With r²SCAN + spin-orbit coupling, we obtain for hole transport in TaScSr2S6 (space group P21/c, #14) (remark: The undoped crystal's own electrons and holes change the coefficient by 10 μV/K or more up to 10¹⁸ per cm³ at 900 K, and the second set's often at heavier doping and lower temperature too. Those values hang on the gap, and on giving electrons and holes the same relaxation time. r2SCAN usually makes a gap too narrow. HSE06 gives these bands a gap of 1.62 eV) a Seebeck coefficient S at T = 600 K and doping concentration 1e+18 cm⁻³ of 600 μV/K, a Seebeck coefficient S at T = 600 K and doping concentration 1e+19 cm⁻³ of 404 μV/K, a Seebeck coefficient S at T = 600 K and doping concentration 1e+20 cm⁻³ of 224 μV/K and a Seebeck coefficient S at T = 600 K and doping concentration 1e+21 cm⁻³ of 106 μV/K. With r²SCAN, we obtain for B11 AuTi (at 300 K) a frequency below which phonons contribute 50% of κ_L of 56 cm-1 and a frequency below which phonons contribute 90% of κ_L of 114 cm-1.